Q: What does r2SCAN+rVV10 give for cubic C(111) covered by PbF<sub>2</sub>(111)?
A: The shortest distance across the interface is 1.46 Å.

Task: estimate the r2SCAN+rVV10 result for BeS(110) covered by ZrAl<sub>3</sub>(101) (remark: this method failed a lab check: work of separation).
Answer: ideal work of separation 0.940 J/m²

Q: What does r2SCAN+rVV10 give for MoSSe monolayer (Se side down) in contact with Y(0001)?
A: The work of adhesion W<sub>adh</sub> for rigid separation is 1.62 J/m², the interfacial spacing is 2.46 Å, the work function Φ of the contact is 3.33 eV and the vacuum level shift on adding the 2D layer is 1.67 eV.

Q: What does r2SCAN+rVV10 give for a bilayer of PdAsS (remark: this method failed a lab check: work of separation)?
A: The W<sub>sep</sub> is 0.451 J/m².

Q: What does r2SCAN+rVV10 with HSE06 band edges give for a film of InAs(110) on SrCN<sub>2</sub>(11-20)?
A: The valence-band edge of InAs above that of SrCN<sub>2</sub> is 1.48 eV and the conduction-band edge of InAs above that of SrCN<sub>2</sub> is -2.63 eV.

Task: estimate the HSE06 with r2SCAN's spin-orbit shift result for monolayer ZrSe<sub>2</sub> stacked on monolayer MoSSe.
Answer: computed band gap of MoSSe 1.94 eV and computed band gap of ZrSe<sub>2</sub> 1.08 eV

Q: What does GGA-PBEsol give for PaAl<sub>3</sub> (space group P6<sub>3</sub>/mmc)?
A: The formation enthalpy is -0.23 eV atom⁻¹.

Task: estimate the r2SCAN+rVV10 with HSE06 band edges result for hexagonal Co(10-10)/SnSe(100) [Pnma] (remark: this method failed a lab check: a barrier's change between two metals on one substrate).
Answer: n-type SBH -0.117 eV and p-type SBH 1.10 eV

Q: What does r²SCAN give for ZnMnO2 (space group Pna21)?
A: The computed band-gap energy is 0.73 eV.

Task: estimate the r2SCAN+rVV10 with HSE06 band edges result for Au(111)/Ge(111), lattice match 3 (remark: this method failed a lab check: a barrier's change between two metals on one substrate).
Answer: n-type SBH 0.774 eV and p-type SBH -0.103 eV
In experiments on Au on Ge, the Schottky barrier for electrons is 0.59 eV (300 K, n-type) and the Schottky barrier for holes is 0.07 eV (interface Fermi level above valence-band maximum).

Task: estimate the r2SCAN+rVV10 result for trigonal SiO<sub>2</sub>(10-10) covered by Sr<sub>3</sub>V<sub>2</sub>O<sub>8</sub>(01-12), lattice match 2.
Answer: shortest distance across the interface 1.63 Å

Task: estimate the r2SCAN+rVV10 result for CdO(100) covered by Pd<sub>2</sub>Si(10-10).
Answer: shortest distance across the interface 1.71 Å and interface dipole Δ 1.23 eV

Task: estimate the r2SCAN+rVV10 result for Fm-3m KI(100) on R-3c GaBO3(10-14).
Answer: ideal work of separation 0.261 J/m², shortest distance across the interface 2.99 Å and interface dipole Δ -0.331 eV

Task: estimate the r²SCAN result for Ir3Hf on amorphous HfO2 (remark: a learned potential made the glass; this method failed a lab check: effective work function on HfO₂).
Answer: effective work function (EWF) 4.25 eV

Task: estimate the HSE06 + spin-orbit coupling result for GaSb/AlSb<sub>0.5</sub>As<sub>0.5</sub> (substrate: GaSb(001)).
Answer: conduction-band edge of AlSb0.5As0.5 above that of GaSb 0.116 eV, valence-band edge of GaSb above that of AlSb0.5As0.5 0.614 eV, computed band gap of GaSb 0.589 eV and computed band gap of AlSb0.5As0.5 1.32 eV

Q: What does r2SCAN+rVV10 give for Mo(110)/Ta-terminated tungsten carbide-type TaN(10−12)?
A: The ideal work of separation is 4.57 J/m², the metal–substrate work of adhesion W<sub>a</sub> (not exceeding 2σ_metal) is 4.57 J/m², the contact angle θ is 69.2 deg and the interfacial separation is 2.08 Å.

Q: What does r2SCAN+rVV10 give for CuAu<sub>3</sub>(111) covered by Ag(111)?
A: The ideal work of separation is 2.50 J/m², the shortest distance across the interface is 2.84 Å and the Φ(Ag) − Φ(CuAu<sub>3</sub>) is -0.558 eV.

Q: What does r2SCAN+rVV10 give for Zn<sub>2</sub>PN<sub>3</sub>(100) covered by orthorhombic BiVO<sub>4</sub>(010)?
A: The ideal work of separation is 1.10 J/m², the shortest distance across the interface is 2.03 Å and the interface dipole Δ is -0.0120 eV.

Q: What does r2SCAN+rVV10 with HSE06 band edges give for a film of CaS(100) on Au<sub>2</sub>O<sub>3</sub>(010), lattice match 2?
A: The valence-band edge of CaS above that of Au<sub>2</sub>O<sub>3</sub> is 0.417 eV and the conduction-band edge of CaS above that of Au<sub>2</sub>O<sub>3</sub> is 1.31 eV.

Q: What does HSE06 + spin-orbit coupling give for InP<sub>0.1875</sub>As<sub>0.8125</sub>/GaSb (substrate: GaSb(001))?
A: The conduction-band edge of GaSb above that of InP0.1875As0.8125 is 0.789 eV, the valence-band edge of InP0.1875As0.8125 above that of GaSb is -0.593 eV, the computed band gap of InP0.1875As0.8125 is 0.393 eV and the computed band gap of GaSb is 0.589 eV.

Task: estimate the r2SCAN+rVV10 result for WS<sub>2</sub>(0001) covered by LaMg<sub>3</sub>(111).
Answer: shortest distance across the interface 2.94 Å and interface dipole Δ -1.84 eV

Q: What does r2SCAN+rVV10 give for orthorhombic perovskite BaTiO<sub>3</sub>(010) covered by Bi<sub>2</sub>Al<sub>4</sub>O<sub>9</sub>(010)?
A: The ideal work of separation is 0.499 J/m², the shortest distance across the interface is 2.23 Å and the interface dipole Δ is -0.803 eV.

Q: What does r2SCAN+rVV10 give for Fm-3m Pd(110) on Pm-3m MgAu(110)?
A: The ideal work of separation is 3.11 J/m², the shortest distance across the interface is 2.49 Å and the Φ(Pd) − Φ(MgAu) is 0.592 eV.

Q: What does HSE06 + spin-orbit coupling give for ZnSe0.5Te0.5/Hg0.1875Cd0.5Mg0.3125S0.5Se0.5 on InP(001)?
A: The conduction-band edge of Hg<sub>0.1875</sub>Cd<sub>0.5</sub>Mg<sub>0.3125</sub>S<sub>0.5</sub>Se<sub>0.5</sub> above that of ZnSe<sub>0.5</sub>Te<sub>0.5</sub> is -0.928 eV, the valence-band edge of ZnSe<sub>0.5</sub>Te<sub>0.5</sub> above that of Hg<sub>0.1875</sub>Cd<sub>0.5</sub>Mg<sub>0.3125</sub>S<sub>0.5</sub>Se<sub>0.5</sub> is 0.850 eV, the computed band gap of ZnSe<sub>0.5</sub>Te<sub>0.5</sub> is 1.94 eV and the computed band gap of Hg<sub>0.1875</sub>Cd<sub>0.5</sub>Mg<sub>0.3125</sub>S<sub>0.5</sub>Se<sub>0.5</sub> is 1.86 eV.

Q: What does r2SCAN+rVV10 with HSE06 band edges give for monolayer HfS<sub>3</sub> stacked on monolayer HfSeS (remark: this method failed a lab check: barrier for holes)?
A: The valence-band edge of HfSeS above that of HfS<sub>3</sub> is 0.439 eV.

Task: estimate the r2SCAN+rVV10 result for two-layer ZrNBr (bulk space group 59) (remark: this method failed a lab check: normal stiffness).
Answer: out-of-plane interlayer stiffness 36.5 GPa/nm

Q: What does r2SCAN+rVV10 give for hexagonal MoS<sub>2</sub>(0001) covered by CaF<sub>2</sub>(111)?
A: The ideal work of separation is 0.248 J/m², the shortest distance across the interface is 3.01 Å and the interface dipole Δ is 0.133 eV.

Q: What does r2SCAN+rVV10 give for Ag<sub>3</sub>PO<sub>4</sub>(100) covered by Al(100), lattice match 4 (remark: this method failed a lab check: work of separation)?
A: The ideal work of separation is 2.18 J/m².

Q: What does r2SCAN+rVV10 give for SrSe(100) covered by cubic TaN(100) (remark: this method failed a lab check: work of separation)?
A: The ideal work of separation is 0.741 J/m².

Task: estimate the HSE result for TlPbBiMg<sub>3</sub>In<sub>2</sub>O<sub>12</sub> (space group R3) (carriers: electrons).
Answer: HSE06 minimum same-k energy spacing from the lowest conduction band to the next near the conduction band minimum (up to 5 eV) 1.87 eV

Task: estimate the r2SCAN+rVV10 result for YF<sub>3</sub>(010) covered by cubic TaN(100).
Answer: shortest distance across the interface 2.15 Å and interface dipole Δ 0.444 eV

Task: estimate the r²SCAN result for Zn<sub>5</sub>Si<sub>2</sub>O<sub>8</sub>(O<sub>2</sub>) (space group C222<sub>1</sub>).
Answer: bulk modulus B<sub>0</sub> 110 GPa